With transition-state theory on rev-vdW-DF2//r2SCAN+rVV10, we obtain for the reaction Ru(tmm)(CO)3 → Ru(tmm)(CO)2* + CO (Ru(tmm)(CO)3 = tricarbonyl(trimethylenemethane)ruthenium) at a full inhibitor layer of butanethiol (bound by BuSH + F* → C4H9S* + HF; 4.2 per nm²), less one molecule per cell, on F-terminated amorphous HfO2 (6.7 F nm⁻²) (1.19 nm² cell, gas at 10 Pa) (remark: not checked against measurements; one patch of a glass that a learned potential made; the slab has a lower form; with estimated vibrations) a kB T² d ln k/dT for the reaction from the adsorbed state at 250 °C of 1.86 eV, a decadic logarithm of the rate coefficient in s⁻¹ for reaction out of the adsorbed state at 250 °C of -5.3, a log10 of the reverse rate constant in s⁻¹ at 250 °C of 11.3 and a log10 of the fraction of impinging molecules that react at 250 °C of -17.8.
Calculations on the reaction Ge-H* + Si3H8 → Ge-SiH2(SiH3)* + SiH4 on Si0.5Ge0.5(100)(2×1) at 1 ML H coverage (one H on each dimer atom) (1.22 nm² cell) with r2SCAN+rVV10 (remark: not checked against measurements; one random arrangement of the alloy) yield a ΔEr for forming the adsorbed products from the non-interacting reactants of -0.65 eV, a reaction energy from the separated reactants to the separated products of -0.52 eV and an energy required to desorb the gaseous product of 0.14 eV.
Calculations on the reaction [C4H9S]* + MoO2(acac)2 → acac* + [C4H9S]MoO2(acac) (MoO2(acac)2 = bis(acetylacetonato)dioxomolybdenum) at a full inhibitor layer of butanethiol (bound by BuSH → C4H9S* + ½ H2; 5.6 per nm²), less one molecule per cell, on clean TiN (100) facet (1.78 nm² cell, gas at 10 Pa) with transition-state theory on optB88-vdW//r2SCAN+rVV10 (remark: not checked against measurements; a higher saddle may lie on the way; a structure isn't fully relaxed; from a constrained structure, not a true saddle; its electronic state is in doubt; other bonds change too; the reference layer relaxed to a lower form; with estimated vibrations) yield a log10(net TOF / s⁻¹) at 150 °C, without competing reactions of -33.9, a log10(net TOF / s⁻¹) at 250 °C, without competing reactions of -28.2 and a log10(net TOF / s⁻¹) at 350 °C, without competing reactions of -24.4.
With r2SCAN+rVV10, we obtain for bis(2,4-dimethylpentadienyl)ruthenium adsorbed on bare Co(0001) surface (1.47 nm² cell) (remark: a lower, reacted state exists) a difference in cell dipole moment, after minus before adsorption (positive if its positive end points outward) of 1.31 e Å, an adsorption-induced work function change of -1.61 eV and a ΔZPE for adsorption of -0.09 eV.
With optB88-vdW//r2SCAN+rVV10, we obtain for the reaction [C5H14NSi]* + InCp → C5H5* + [C5H14NSi]In* (InCp = (cyclopentadienyl)indium) at a full inhibitor layer of (dimethylamino)trimethylsilane (bound by SiMe3(NMe2) → SiC5H14N* + ½ H2; 2.0 per nm²) on bare Mo(110) (1.54 nm² cell) (remark: not checked against measurements; from a constrained structure, not a true saddle) a TS energy relative to separated reactants of 0.64 eV and an activation barrier relative to the adsorbed state of 1.15 eV.
With transition-state theory on rev-vdW-DF2//r2SCAN+rVV10, we obtain for the reaction O-H* + HfCl4 → O-HfCl3* + HCl on hexagonal-phase La2O3(0001) hydroxylated to 10.0 OH groups/nm² (1.20 nm² cell, gas at 10 Pa) (remark: not checked against measurements; other bonds change too; the slab has a lower form; the surface has many forms, and lower ones may exist) an activation energy from the local Arrhenius slope for gaseous product desorption at 250 °C of 0.44 eV and a lg(k_des/s⁻¹) for gaseous product desorption, T = 250 °C of 11.0.
With r2SCAN+rVV10, we obtain for the reaction Mo(C6H6)2 → Mo(C6H6)* + C6H6* on bare cubic TaN(100), distorted (1.54 nm² cell) (remark: this method missed its lab check on barriers; a structure isn't fully relaxed; from a constrained structure, not a true saddle; the ideal slab's distortion is peculiar to this cell) a TS energy relative to separated reactants of -1.13 eV.
With optB88-vdW//r2SCAN+rVV10, we obtain for the reaction [C6H6N]* + ZnEt2 → Et* + [C6H6N]ZnEt (ZnEt2 = diethylzinc) at a full inhibitor layer of aniline (bound by aniline + OH* → C6H6N* + H2O; 4.5 per nm²) on amorphous Al2O3 with 7.2 OH per nm² (1.11 nm² cell) (remark: not checked against measurements; one patch of a glass that a learned potential made; the slab has a lower form) a ΔEr for forming the adsorbed products from the non-interacting reactants of 1.88 eV and a reaction energy from the separated reactants to the separated products of 0.67 eV.
Calculations on the reaction C5H7N2* + H2O → IMe + OH* at a full inhibitor layer of 1,3-dimethylimidazol-2-ylidene (bound by IMe → C5H7N2* + ½ H2; 3.8 per nm²) on bare Ru(0001) (1.57 nm² cell, gas at 10 Pa) with transition-state theory on optB88-vdW//r2SCAN+rVV10 (remark: r2SCAN+rVV10 missed its lab check on layers' densities and losses; may be too slow, as its settled product isn't used; the loss may only thin the layer; with estimated vibrations) yield a log10(net TOF / s⁻¹) at 150 °C, without competing reactions of -15.3, a log10(net TOF / s⁻¹) at 250 °C, without competing reactions of -10.8, a log10(net TOF / s⁻¹) at 350 °C, without competing reactions of -7.8 and a log10(net TOF / s⁻¹) at 450 °C, without competing reactions of -5.8.
With transition-state theory on optB88-vdW//r2SCAN+rVV10, we obtain for dicarbonyl(cyclopentadienyl)cobalt adsorbed on bare Cu(111) surface (0.88 nm² cell, gas at 10 Pa) (remark: not checked against measurements; a structure isn't fully relaxed) a log10 of the equilibrium fractional coverage by the intact molecule at 250 °C, ignoring reactions of -4.9.
With transition-state theory on HSE06-D3(BJ)//r2SCAN+rVV10, we obtain for the reaction Mo(CO)3(cht·H)* + H2 → MoH(CO)3(cht·H)* + H* (with that H on an atom that held the fragment) on amorphous TiO2 with an OH density of 4.1 nm⁻² and an adsorbed O-Mo(CO)3(cht·H)* left by O-H* + Mo(cht)(CO)3 (1.46 nm² cell, gas at 10 Pa) (remark: not checked against measurements; a higher saddle may lie on the way; one patch of a glass that a learned potential made; the product can fall back, so it assumes a further step that takes 1 s; with estimated vibrations) a log10(net TOF / s⁻¹) at 150 °C, without competing reactions of -6.2, a log10(net TOF / s⁻¹) at 250 °C, without competing reactions of -6.2, a log10(net TOF / s⁻¹) at 350 °C, without competing reactions of -6.2 and a log10(net TOF / s⁻¹) at 450 °C, without competing reactions of -6.1.
With optB88-vdW//r2SCAN+rVV10, we obtain for MoCl5 adsorbed on a full inhibitor layer of imidazole (bound by imidazole → C3H3N2* + ½ H2; 6.1 per nm²), less one molecule per cell, on bare W(110) surface (1.48 nm² cell) (remark: not checked against measurements; the adsorbed precursor is ionized, so this holds only at about one per cell; the inhibitors move aside, over an unknown barrier) a molecular E_ads, negative for exothermic adsorption of -3.61 eV.
With transition-state theory on rev-vdW-DF2//r2SCAN+rVV10, we obtain for the reaction O-H* + Ir(MeCp)(chd) → O-Ir(chd)* + MeCpH (Ir(MeCp)(chd) = (1,3-cyclohexadiene)(methylcyclopentadienyl)iridium) at a full inhibitor layer of (dimethylamino)trimethylsilane (bound by SiMe3(NMe2) + H* → SiC3H9* + C2H7N; 2.8 per nm²), less one molecule per cell, on amorphous SiO2 surface bearing 4.1 OH groups per nm² (1.45 nm² cell, gas at 10 Pa) (remark: not checked against measurements; one patch of a glass that a learned potential made; the slab has a lower form; with estimated vibrations) a log10(net TOF / s⁻¹) at 150 °C, without competing reactions of -16.4, a log10(net TOF / s⁻¹) at 250 °C, without competing reactions of -13.5 and a log10(net TOF / s⁻¹) at 350 °C, without competing reactions of -11.4.
Calculations on MoF6 adsorbed on GaN(0001) slab in which three of every four top gallium atoms carry OH and the fourth carries H2O (1.05 nm² cell) with transition-state theory on HSE06-D3(BJ)//r2SCAN+rVV10 (remark: not checked against measurements; includes a surface proton's move; the polar slab has an unscreened field; the slab has a lower form) yield an Arrhenius activation energy for molecular desorption (250 °C) of 1.63 eV, a 150 °C rate constant for desorption as the intact molecule, as log10(k/s⁻¹) of -0.4, a 250 °C rate constant for desorption as the intact molecule, as log10(k/s⁻¹) of 3.3, a 350 °C rate constant for desorption as the intact molecule, as log10(k/s⁻¹) of 5.8 and a 450 °C rate constant for desorption as the intact molecule, as log10(k/s⁻¹) of 7.6.
Calculations on the reaction Cl* + Hf(MeCp)2Me(OMe) → Me* + Hf(MeCp)2Cl(OMe) (Hf(MeCp)2Me(OMe) = methoxo(methyl)bis(methylcyclopentadienyl)hafnium) on Si(100)-(2×1):Cl with one Cl per dimer atom (1.18 nm² cell, gas at 10 Pa) with transition-state theory on optB88-vdW//r2SCAN+rVV10 (remark: r2SCAN+rVV10 missed its lab check on sticking probabilities; a lower path may exist; the saddle covers only part of the step) yield a log10(net TOF / s⁻¹) at 150 °C, without competing reactions of -1.7, a log10(net TOF / s⁻¹) at 250 °C, without competing reactions of -1.9, a log10(net TOF / s⁻¹) at 350 °C, without competing reactions of -2.0 and a log10(net TOF / s⁻¹) at 450 °C, without competing reactions of -2.1.
Calculations on the reaction [C5H4N]H* + HfCl4 → [C5H4N]HfCl3* + HCl at a full inhibitor layer of pyridine (bound by pyridine → C5H4N* + H*; 2.0 per nm²) on amorphous MoO3 with 4.1 OH per nm² (a model of molybdenum's native oxide) (1.46 nm² cell, gas at 10 Pa) with transition-state theory on optB88-vdW//r2SCAN+rVV10 (remark: not checked against measurements; a structure isn't fully relaxed; from a constrained structure, not a true saddle; its electronic state is in doubt; one patch of a glass that a learned potential made; with estimated vibrations) yield a log10(net TOF / s⁻¹) at 150 °C, without competing reactions of -10.8, a log10(net TOF / s⁻¹) at 250 °C, without competing reactions of -6.1 and a log10(net TOF / s⁻¹) at 350 °C, without competing reactions of -2.9.